First-principles data

At the optB88-vdW//rev-vdW-DF2 level, the reaction Ti(N(CH3)2)Cp(NH)* → Ti(N(CH3)2)CpN* + H* on N/Ti-terminated TiN(100) (remark: this method puts whole depositions too far uphill) shows a ΔE of reaction with adsorbates at infinite separation of 0.86 eV.
At the RPBE//rev-vdW-DF2 level, the reaction H2* → 2 H* on Ru(0001) precovered with 0.6 cymene per nm² (1.59 nm² cell, cymene: p-cymene) (remark: not checked against measurements) shows a ΔE of reaction with adsorbates at infinite separation of -0.57 eV.